First-principles data

1. LaRhNiZn (R3m): HSE03 cell volume per atom 19.0 Å^3/atom
2. tetragonal BaZrN2 (P4/nmm), at 4 GPa: PBEsol cell volume per atom 17.2 Å^3/atom
3. tetragonal RbBrF (I4/mmm): HSE06 cell volume per atom 27.6 Å^3/atom
4. orthorhombic Sc2Si (Cmcm): r²SCAN cell volume per atom 20.5 Å^3/atom
5. orthorhombic InAlB2P4 (Pmm2): r²SCAN cell volume per atom 16.8 Å^3/atom
6. ZrAgIn (Cmcm): SG4 cell volume per atom 19.9 Å^3/atom
7. BaIn2 (Imma): r²SCAN cell volume per atom 32.6 Å^3/atom
8. tetragonal ScTaTiFe3 (I4/mmm): PBEsol cell volume per atom 13.5 Å^3/atom
9. orthorhombic Ga4PNSb2 (Pmm2): HISS+SOC cell volume per atom 21.1 Å^3/atom
10. monoclinic Ca2Pt2Ga (C2/m): BEEF-vdW cell volume per atom 22.0 Å^3/atom
11. tetragonal Sc2ZnAl (P4/mmm), under biaxial strain of +3% in the (110) plane: r²SCAN+D3(BJ) cell volume per atom 19.4 Å^3/atom
12. Ba2MgInZn2Ga4 (C222), -0.5% biaxial strain in the (001) plane: PBEsol cell volume per atom 22.8 Å^3/atom
13. orthorhombic Ta3Nb5Pt2 (Amm2): SCAN+rVV10 cell volume per atom 17.0 Å^3/atom
14. tetragonal Au2ZnSiSe4 (I-4): LC-ωPBE cell volume per atom 22.9 Å^3/atom
15. GaB3Sb2As2 (Cm): PET-OMAD-S (machine-learned potential) cell volume per atom 17.7 Å^3/atom
16. rhombohedral SrCoF6 (R-3m): r²SCAN cell volume per atom 12.6 Å^3/atom